Crystal; Symmetry; Theory; Remark; Magnetic moment [μB/atom]
TaHoN2; No. 194; r²SCAN; 4f moments left out; 0.00
post-perovskite PtCaO3; -; r²SCAN; -; 0.00
Ni3B; No. 62; r²SCAN+rVV10; -; 0.00
Pd12Mn3Zr; No. 123; r²SCAN; the magnetic order is undecided; 0.00
Mg4Te3Se; No. 115; HSE06+D3; -; 0.00
KCs2SbBr6; No. 225; r²SCAN+rVV10; -; 0.00
Zr7VMo8O32; C2; r²SCAN+U; -; 0.35
Na15KRb8Sb8Se32; No. 82; HSEsol; -; 0.00
LaCu3Ru4O12; Im-3; GGA-PBEsol; the magnetic order is undecided; 0.08
Rb2Sn2Te3; C2/c; r²SCAN+rVV10; -; 0.00
Bi5ThLa4; No. 87; r²SCAN+rVV10; -; 0.00
ZrNa2TeO6; No. 148; r²SCAN; -; 0.00
Ti2P; No. 189; r²SCAN; -; 0.00
SmPt3Zn2; P6/mmm; r²SCAN; 4f moments left out; 0.00
half-Heusler LiInGe; F-43m; r²SCAN+rVV10; -; 0.00
Zr3C2; No. 164; r²SCAN; -; 0.00